Computed values

HISS predicts that a slab cut parallel to the (010) plane of ordered Mg0.2Cd0.2Zn0.6Te (approximately 9 Å thick, indexed in the ordered unit cell, with S on the outermost Te sites) has an ionisation energy of 6.23 eV.
PBEsol predicts that the (100) facet of ordered Sr0.5Ca0.5Te2 (space group P4/nbm) (6.8 Å thick film) has an ionisation energy of 5.25 eV.
r2SCAN+D3(BJ) predicts that a sheet of Sn5S8Se2 (space group C2/m) (1 layer) has an ionisation energy of 6.51 eV.
OFR2 predicts that the (11-20) facet of cadmium oxide (CdO) (space group P6_3/mmc) (9.6 Å thick film) has an ionisation energy of 5.16 eV.